Calculations on a Zr vacancy in monoclinic zirconia (space group No. 14) (-3 charge state, S = 1/2, symmetry close to C1) with DD-PBE0 on HSE06 geometries (remark: this charge is never the stable one) yield a total oxygen spin population of 1.02 electrons and a total zirconium spin population of -0.02 electrons.

Calculations on a vacancy–Sn defect pair (V(O)–Sn(Si)) in alpha-quartz silica (-1 charge state, S = 1/2, symmetry close to C1) with PBEsol on HSE06 geometries yield a total oxygen spin population of 0.34 electrons, a total silicon spin population of 0.33 electrons and a total tin spin population of 0.33 electrons.

With PBEsol on HSE06 geometries, we obtain for a vacancy–Sn defect pair (V(Zn)–Sn(Zn)) in zinc oxide (+1 charge state, S = 1/2, symmetry close to C1) a total oxygen spin population of 0.87 electrons, a total tin spin population of 0.00 electrons and a total zinc spin population of 0.13 electrons.